* Al1 Ga1 La1 Y1 (space group F-43m), V$_{Y}^{0}$ defect, 32-atom host supercell, chemical potentials taken from the elemental phases: hybrid DFT (HSE06) (remark: doubtful: it includes the strain energy of another functional's geometry) E$_{form}$ 2.4 eV
* C2 Se1 Sn1 Zr4 (space group P-6m2), V$_{Zr}^{0}$ defect (site 2 of 2), 32-atom host supercell, chemical potentials taken from the elemental phases: rSCAN (remark: doubtful: it includes the strain energy of another functional's geometry) E$_{form}$ 4.5 eV
* Hf4IrCo3 (space group R-3m), neutral Co-on-Ir antisite, 32-atom cell, from the pure elements: DFT (PBEsol) E$_{form}$ 1.0 eV
* Al1 Cu3 Ti4 (space group P4mm), V$_{Ti}^{0}$ defect (site 3 of 4), 32-atom host supercell, chemical potentials taken from the elemental phases: hybrid DFT (HSE06) (remark: doubtful: it includes the strain energy of another functional's geometry) E$_{form}$ 3.1 eV
* ordered Hf$_{0.875}$Ti$_{0.125}$C (space group P4/mmm), V$_{Hf}^{0}$ defect (site 4 of 4), 32-atom host supercell, chemical potentials taken from the elemental phases: MACE-MPA-0 (machine-learned potential) E$_{form}$ 8.2 eV
* As2 Se1 Te2, As$_{Se}^{0}$ defect in a sheet, 60-atom host supercell, chemical potentials taken from the elemental phases: PET-OMAD-S (machine-learned potential) E$_{form}$ 0.8 eV
* Na2AgCl3 (space group I4/mmm), neutral O interstitial, 30-atom cell, from the pure elements: MACE-MPA-0 (machine-learned potential) E$_{form}$ 1.0 eV
* ordered Mg$_{0.125}$Zn$_{0.875}$O (space group C2), V$_{Zn}^{0}$ defect (site 1 of 4), 32-atom host supercell, chemical potentials taken from the elemental phases: DFT (r2SCAN) E$_{form}$ 6.2 eV